First-principles data

Within PET-OMat-S (machine-learned potential), Y3GaAl2N6 [P3m1] is found to have a formation enthalpy of -1.15 eV per atom.

An atomically thin sheet of TiSSe was studied in DFT (PBEsol), where its formation enthalpy equals -1.24 eV per atom.

Within DFT (PBE), SnPbS2 [Pmn21] (remark: doubtful: it includes the strain energy of another functional's geometry) is found to have a formation enthalpy of -0.46 eV per atom.

Hf3TiAlSi3 [Pm] was studied in PW91 (remark: doubtful: it includes the strain energy of another functional's geometry), where its formation enthalpy equals -0.67 eV per atom.

Within DFT-LDA, CuP2VSe6 [C2] (remark: doubtful: it includes the strain energy of another functional's geometry) is found to have a formation enthalpy of -0.20 eV per atom.

Within DFT-LDA, ordered Ge0.5Si0.5O2 [I41md] (remark: doubtful: it includes the strain energy of another functional's geometry) is found to have a formation enthalpy of -2.53 eV per atom.

Within LAK, Nb2CGe [R-3m] (remark: doubtful: it includes the strain energy of another functional's geometry) is found to have a formation enthalpy of -0.42 eV per atom.

ordered In0.5Al1.5O3 [R-3] was studied in r2SCAN+D3(BJ) (remark: doubtful: it includes the strain energy of another functional's geometry), where its formation enthalpy equals -2.84 eV per atom.

Within DFT-LDA, Pb2ZrTiO6 [Pmm2] is found to have a formation enthalpy of -2.69 eV per atom.

PbCdTe2 [Pmn21] was studied in DFT (PBEsol), where its formation enthalpy equals -0.28 eV per atom.

Within MACE-MPA-0 (machine-learned potential), MgSnS2 [P-6m2] (remark: doubtful: it includes the strain energy of another functional's geometry) is found to have a formation enthalpy of -0.71 eV per atom.

Sn2RuTaO6 [Pmm2] was studied in DFT (PBEsol), where its formation enthalpy equals -1.65 eV per atom.

Sn2PbSiGe4 [Pm] was studied in r2SCAN+rVV10, where its formation enthalpy equals 0.16 eV per atom.

Within PW91, ordered SnS0.5Se0.5 [R-3m] is found to have a formation enthalpy of -0.49 eV per atom.

In2AlP3 [I-4m2] was studied in DFT (PBEsol), where its formation enthalpy equals -0.32 eV per atom.

Pb5CdTe6 [C2/m] was studied in LAK, where its formation enthalpy equals -0.48 eV per atom.

ordered Ta0.5Nb0.5N [P-6] was studied in PET-OMAD-S (machine-learned potential), where its formation enthalpy equals -1.32 eV per atom.

Within DFT (PBEsol), PdAgSn8 [C222] is found to have a formation enthalpy of -0.16 eV per atom.

Li2HfVO4 [P4/mmm] was studied in DFT-LDA (remark: doubtful: it includes the strain energy of another functional's geometry), where its formation enthalpy equals -2.88 eV per atom.

K5AuCSe [R3m] was studied in PBE+D3(BJ) (remark: doubtful: it includes the strain energy of another functional's geometry), where its formation enthalpy equals 0.02 eV per atom.

Within DFT-LDA, TiMoCN [P3m1] (remark: doubtful: it includes the strain energy of another functional's geometry) is found to have a formation enthalpy of -0.77 eV per atom.

Within DFT (PBEsol), GaAl2N3 [P3m1] (remark: doubtful: it includes the strain energy of another functional's geometry) is found to have a formation enthalpy of -1.13 eV per atom.

Within DFT (PBE), LiAlSe2 [R3m] is found to have a formation enthalpy of -0.97 eV per atom.

Within r2SCAN+rVV10, Sn5C4Ge [R3m] (remark: doubtful: it includes the strain energy of another functional's geometry) is found to have a formation enthalpy of 1.04 eV per atom.